rhombohedral barium metatitanate (No. 160), uniaxial strain ε = +1.5% along [11-20] by DFT-PBEsol → static dielectric constant 176.2; vs lab value: unstrained BaTiO3 (trigonal, R3m): static permittivity 500 (173 to 203 K, approximate, below 1e8 Hz)